DFT results

amorphous InGaZnO4 (cooled at 270 K/ps), In atom (bonded to 5 O; to 6 O without the defect; 2.35 Å from the defect) at an O vacancy (charge +2; the missing O was bonded to 1 In and 2 Ga; nearest metals Ga at 1.6 Å, Ga at 2.1 Å, In at 2.3 Å, In at 3.3 Å and Zn at 3.6 Å) by HSE06 on r²SCAN geometries (remark: such values missed their lab check, which had only other elements; a learned potential made the glass; includes a lasting rearrangement of the glass) => quadrupole coupling C_Q of ¹¹⁵In 168 MHz